{"formula": "amorphous Ga-Zn-O with Ga:Zn = 1:1", "case": "O atom (neighbours Zn at 1.98 Å (which has 4 O), Zn at 1.98 Å (4 O), Zn at 2.01 Å (4 O), Zn at 2.03 Å (4 O); 2.69 Å from the defect) at an O vacancy (charge +2; the missing O was bonded to 1 Ga and 2 Zn; nearest metals Zn at 1.9 Å, Ga at 2.4 Å, Zn at 2.4 Å, Ga at 2.7 Å and Zn at 2.8 Å)", "xc": "r²SCAN with a full core hole", "remark": "such values missed their lab check; a learned potential made the glass", "shift of the onset of the O K-edge absorption (relative to the same atom without the defect) [eV]": 0.43, "shift of the centroid of the O K-edge absorption (relative to the same atom without the defect) [eV]": -0.06}
{"formula": "BH adsorbed on Rh(100)", "xc": "rev-vdW-DF2", "remark": "this method missed its lab check; some starts fell apart, so it may be short-lived", "formation energy (against BH3(g) and H2(g)) [eV]": -2.48}
{"formula": "α-Al2O3", "sg": "R-3c", "case": "C on Al's site next to a vacancy of O, net spin 0 μB at charge +1 and 1 μB at charge 0, in a metastable form at charge 0", "xc": "hybrid DFT (HSE06)", "remark": "one charge is never the lowest (negative U)", "transition level above valence band (+1/0) [eV]": 4.79, "transition level below conduction band (+1/0) [eV]": 3.32}
{"formula": "α-cristobalite SiO2(101) surface with 4.9 single silanol groups per nm²", "case": "band of the antisymmetric Hf-O stretch of OH bonded to Hf (one mode per cell) at the reacting site before the step Hf-O-H* + Ti(OMe)4 → Hf-O-Ti(OMe)3* + MeOH (earlier: HfCl4 binds at O-H and loses Cl as HCl, then H2O replaces the grafted group's Cl with OH, releasing HCl (three times)), 1.6 nm² cell", "xc": "DFT-PBEsol", "mean length of the stretching bonds [Å]": 2.040}
{"formula": "amorphous indium gallium zinc oxide with an atomic ratio of In:Ga:Zn = 1:4:1", "case": "O atom (bonded to 1 In, 2 Ga and 1 Zn; 3.06 Å from the defect) at interstitial H (charge -1; as H on metal; nearest metals Zn at 1.7 Å, Zn at 1.7 Å, Ga at 2.6 Å, Ga at 3.1 Å and In at 3.3 Å)", "xc": "LAK on r²SCAN geometries", "remark": "such values missed their lab check; a learned potential made the glass; usually not the lowest form at this charge", "quadrupole coupling C_Q of ¹⁷O [MHz]": 2.45}
{"formula": "Mo(110) with no preadsorbed species", "case": "band of the torsion of CH3 bonded to C (3 modes per cell) at the reacting site after the step SiH3(NiPr2) → SiH3* + NiPr2*, 1.1 nm² cell", "xc": "r²SCAN+rVV10", "remark": "such values missed their lab check in r2SCAN+rVV10; the product may have lower forms", "harmonic wavenumber of the band's lowest mode [cm-1]": 317, "harmonic wavenumber of the band's highest mode [cm-1]": 329}
{"formula": "SiH3* on C6H6-precovered Si-terminated t-MoSi2(112) (1.8 C6H6 per nm²)", "case": "1.65 nm² cell", "xc": "rev-vdW-DF2", "remark": "an adsorbed state may be short-lived", "net Bader charge on the adsorbate [e]": -0.06, "work function change on adsorption [eV]": 0.12, "highest harmonic wavenumber of the adsorbate [cm-1]": 2117}
{"formula": "Hf0.75Zr0.25O2, tetragonal, S.G. P42/nmc, 3.12% of cation sites occupied by Si", "case": "stress-free, one quasi-random Hf23Zr8SiO64 cell", "xc": "r²SCAN+rVV10", "remark": "not checked against measurements; the tetragonal cell is distorted, and is tetragonal only on average", "shortest edge of the pseudocubic cell [Å]": 5.053, "middle edge of the pseudocubic cell [Å]": 5.063, "longest edge of the pseudocubic cell [Å]": 5.199}
{"formula": "planar-constrained hexagonal h-AlN with 4.17% of the cations replaced by Ga and 4.17% by Y", "case": "stress-free, one quasi-random Al44Ga2Y2N48 cell", "xc": "DFT (r2SCAN)", "remark": "not checked against measurements", "lattice constant a [Å]": 3.325, "lattice constant c [Å]": 4.212}
{"formula": "monoclinic HfO2", "sg": "P21/c", "case": "Sc on Hf's site next to Zr on Hf's site, charge 0, spin 1/2, about C1 symmetry, nucleus: O with 3 Hf at 2.04 to 2.18 Å, 2.71 Å from the atom with the most spin", "xc": "PBEsol on HSE06 geometries", "isotropic ¹⁷O hyperfine coupling a [MHz]": -6.40, "axial ¹⁷O hyperfine coupling b (A∥ = a + 2b) [MHz]": -11.7, "net spin on the atom (in its Voronoi cell) [electrons]": 0.075}
{"formula": "aqueous-phase reaction of F⁻ with SiH(SiH3)2-SiH3 (Si cluster model) that breaks the Si-Si bond", "case": "no further explicit waters, etchant at 1 mol/L, associative path", "xc": "ωB97M-V/SMD//B3LYP-D4", "remark": "this method missed its lab check; with so few waters the separated reactants lie too high, so the etchant seems too reactive", "electronic energy of the reactant complex relative to the separated reactants [kJ/mol]": -33.4, "electronic energy of the first transition state relative to the separated reactants (Si-F forms) [kJ/mol]": -29.1, "electronic energy of the intermediate relative to the separated reactants (adduct) [kJ/mol]": -49.6, "electronic energy of the product complex relative to the separated reactants [kJ/mol]": 1.0}
{"formula": "wurtzite OZn", "sg": "No. 186", "case": "oxygen-site phosphorus (P_O), net spin 1 μB at charge 0 and 0 μB at charge -1", "xc": "hybrid DFT (HSE06)", "remark": "from an extrapolated curve; such barriers missed their lab check, and real ones can be far lower", "classical capture barrier from the configuration-coordinate curves (hole capture at charge -1) [eV]": 0.59}
{"formula": "cubic O3Sc2", "sg": "No. 206", "case": "complex of scandium-site aluminum and an oxygen monovacancy (Al_Sc–V_O), charge 0, on the Sc site with 6 O at 2.12 Å, atom: O with 1 Al at 1.97 Å and 3 Sc at 2.10 to 2.16 Å, 2.0 Å from the defect", "xc": "r²SCAN ΔSCF", "remark": "such values missed their lab check", "core-level O 1s binding-energy shift (relative to the perfect crystal) [eV]": -0.05, "initial-state part of the O 1s shift (relative to the perfect crystal) [eV]": -0.08, "final-state (screening) part of the O 1s shift (relative to the perfect crystal) [eV]": 0.03}
{"formula": "rutile (O2Ti)", "case": "titanium-site copper (Cu_Ti), net spin 2 μB at charge -1 and 1 μB at charge -2", "xc": "hybrid DFT (HSE06)", "remark": "depends on the cell's size; such barriers missed their lab check, and real ones can be far lower", "Marcus capture barrier (electron capture at charge -1) [eV]": 0.85}
{"formula": "entrance-channel complex of the gas-phase Ru(OH)2F3 + H2O → Ru(OH)3F2 + HF protolysis", "case": "doublet", "xc": "r²SCAN-D4//ωB97X-D3(BJ)", "remark": "not checked against measurements", "enthalpy at 298 K relative to the separated reactants [kJ/mol]": -55.2}
{"formula": "amorphous In-Zn-O with In:Zn = 1:2", "case": "O atom (bonded to 4 Zn; 2.92 Å from the defect) at an O vacancy holding one H (charge -1; as H on metal; the missing O was bonded to 3 In and 2 Zn; nearest metals In at 1.8 Å, Zn at 2.1 Å, In at 2.3 Å, In at 2.8 Å and Zn at 2.9 Å)", "xc": "LAK on r²SCAN geometries", "remark": "such values missed their lab check; a learned potential made the glass; it may ionize in a larger cell; metals trap two of the electrons, and in HSE06 such forms are almost never as stable as charge +1", "quadrupole coupling C_Q of ¹⁷O [MHz]": 2.81}
{"formula": "initially clean NbN(100) with 7.7 nm⁻² N exchanged for O", "case": "removal of one surface atom as NbO2(g), 0.78 nm² cell", "xc": "r²SCAN+rVV10", "remark": "not checked against measurements; a rebuilt layer, which a real surface needn't reach; an upper bound", "removal energy (at the easiest site found, with any ligands taken from the surface) [eV]": 7.47}
{"formula": "the reaction Ru(acac)2(CO)2* → Ru(acac)2(CO)* + CO* on Al-terminated RuAl(100) precovered with 4.3 C2H5 per nm²", "case": "1.61 nm² cell, acac: acetylacetonate", "xc": "rev-vdW-DF2", "Ru-C distance in the transition state (breaking bond) [Å]": 2.53, "magnitude of the transition state's imaginary frequency (rigid slab) [cm-1]": 172, "net Bader charge on the adsorbate in the transition state [e]": -3.26, "zero-point correction to the forward barrier [eV]": -0.07}
{"formula": "alpha-Ga2O3", "sg": "R-3c", "case": "Cu on Ga's site, neutral, 2 unpaired electrons, averaged over directions", "xc": "HSE06 (partly with r²SCAN force constants) + T-matrix and Boltzmann transport", "remark": "the same calculation in r2SCAN missed its lab check; leaves out scattering by the defect's spin or reorientation", "lattice thermal conductivity at 300 K (1e17 defects/cm³) [W/(m K)]": 14.7, "lattice thermal conductivity at 300 K (1e18 defects/cm³) [W/(m K)]": 14.7, "lattice thermal conductivity at 300 K (1e19 defects/cm³) [W/(m K)]": 14.7, "lattice thermal conductivity at 300 K (1e20 defects/cm³) [W/(m K)]": 14.5, "lattice thermal conductivity at 300 K (1e21 defects/cm³) [W/(m K)]": 13.1}
{"formula": "amorphous Ga-Zn-O with Ga:Zn = 5:1", "case": "O atom (neighbours Ga at 1.85 Å (which has 4 O), Ga at 1.90 Å (4 O), Ga at 1.94 Å (3 O); 2.88 Å from the defect) at an O vacancy (charge 0; the missing O was bonded to 2 Ga and 1 Zn; nearest metals Ga at 1.6 Å, Ga at 1.7 Å, Zn at 2.6 Å, Ga at 3.0 Å and Ga at 3.3 Å)", "xc": "r²SCAN ΔSCF", "remark": "not checked against measurements; a learned potential made the glass", "core-level O 1s binding-energy shift (relative to its element's mean in the defect-free film) [eV]": 0.45}
{"formula": "amorphous indium gallium zinc oxide with an atomic ratio of In:Ga:Zn = 1:3:6", "case": "O atom (bonded to 2 Ga and 1 Zn; 3.56 Å from the defect) at an O vacancy (charge 0; the missing O was bonded to 1 In, 1 Ga and 2 Zn; nearest metals In at 1.6 Å, Ga at 1.9 Å, Zn at 2.1 Å, Zn at 2.1 Å and Zn at 3.5 Å)", "xc": "DFT (r2SCAN)", "remark": "such values missed their lab check; a learned potential made the glass", "quadrupole coupling C_Q of ¹⁷O [MHz]": 4.16, "field-gradient asymmetry η": 0.24}
{"formula": "hexagonal Mg(10-11) surface", "sg": "No. 194", "case": "17.0 Å slab, relaxed in the 1×1 cell, cut between atomic planes 2.02 Å apart, for the Mg atom 0.37 Å below the outermost atom", "xc": "DFT (r2SCAN)", "outward displacement from the bulk site [Å]": 0.06, "lateral displacement from the bulk site [Å]": 0.01, "shortest Mg-Mg distance [Å]": 3.124}
{"formula": "Pt(CH2CHCH2)2* + O* -> Pt(CH2CHCH2)* + CH2CH(CH2)O* on Pt (111)", "xc": "optB88-vdW//rev-vdW-DF2", "remark": "the same calculation in rev-vdW-DF2 missed its lab check; a much lower path may exist; only an estimate, as no saddle converged", "activation barrier from the separately adsorbed reactants [eV]": 2.24}
{"formula": "Si-Ge bond breaking by H2O in the water-solvated Si(OH)F2-GeH3 cluster model of SiGe", "case": "3 further explicit waters, in pure water, associative path", "xc": "r²SCAN-D4/SMD//B3LYP-D4", "remark": "this method missed its lab check; the change with temperature is unreliable; ωB97M-V's barriers for Ge and SiGe are far above those from measured etch rates", "log10 of the Eyring rate per bond in s⁻¹ (80 °C, in pure water)": 3.0, "log10 of the Eyring rate per bond in s⁻¹ (160 °C, in pure water)": 3.3}
{"formula": "initially clean (100) surface of ZrN after 2.4 N per nm² have each been replaced by 2 O", "case": "reaction N(surface) + O2(g) → 2 O(surface) + 1/2 N2(g), 0.84 nm² cell", "xc": "rev-vdW-DF2//r²SCAN+rVV10", "remark": "not checked against measurements; a rebuilt layer, which a real surface needn't reach", "mean reaction energy (from zero up to this coverage) [eV]": -5.85}
{"formula": "amorphous Ga-Zn-O with Ga:Zn = 1:5", "case": "O atom (bonded to 4 Zn; 3.87 Å from the defect) at interstitial H (charge +1; as a hydroxyl; nearest metals Zn at 2.4 Å, Ga at 2.5 Å, Zn at 2.6 Å, Ga at 2.6 Å and Zn at 2.8 Å)", "xc": "DFT (r2SCAN)", "remark": "such values missed their lab check; a learned potential made the glass", "quadrupole coupling C_Q of ¹⁷O [MHz]": 4.26, "field-gradient asymmetry η": 0.24}
{"formula": "gas-phase reaction InMeF2 → InMeF + F", "xc": "a collision-limit estimate on ωB97M-V//PBE0-D3(BJ)", "remark": "not checked against measurements", "log10 of an upper bound on the high-pressure rate constant in s⁻¹ (200 °C)": -34.3, "log10 of an upper bound on the high-pressure rate constant in s⁻¹ (300 °C)": -25.3, "log10 of an upper bound on the high-pressure rate constant in s⁻¹ (400 °C)": -18.9}
{"formula": "rhombohedral Bi3SbTe6", "sg": "No. 166", "case": "interstitial platinum (Pt_i), an ordered alloy, in the growth that favours it most, with chemical potentials relative to the elements of -1.14 eV for Pt", "xc": "r²SCAN+rVV10 with HSE06 band edges", "remark": "a lower state may be missing; not checked against measurements", "formation energy with Fermi level at valence band top (charge 0) [eV]": 1.92, "formation energy with Fermi level in mid gap [eV]": 1.92}
{"formula": "(01-12) facet of InF3", "case": "reaction In* + 3 F* + 3 Hdmae(g) → In vacancy + In(dmae)3(g) + 3 HF(g) (dmae = 2-dimethylaminoethoxide) at a top In atom (originally bonded to 6 F), 1.17 nm² cell", "xc": "ωB97M-V//r²SCAN+rVV10", "remark": "r2SCAN+rVV10 missed its lab check on which materials etch", "overall reaction energy per atom removed [eV]": 3.95}
{"formula": "2-atom Sn cluster on the bare GaAs(110) surface", "case": "unreacted with the surface", "xc": "HSE06+D3(BJ)//r²SCAN+rVV10", "remark": "the same calculation in r2SCAN+rVV10 missed its lab check", "energy of the heaped or upright form less the flat-lying form [eV]": 1.55}
{"formula": "the reaction HfHCl2* → HfCl2* + H* on Hf/N-terminated HfN(100)", "xc": "RPBE//rev-vdW-DF2", "remark": "this method puts whole depositions too far uphill", "reaction energy (each species adsorbed separately) [eV]": 0.25}
{"formula": "P42/nmc-phase ZrO2 with 3.12% O-site vacancies left uncompensated", "case": "clamped to the polar phase's (001) plane at 0% biaxial strain, in its own lowest orientation, Zr32O62 cell", "xc": "r²SCAN+rVV10", "remark": "this method missed its lab check", "energy relative to the polar Pca21 film [meV per formula unit]": 25.6}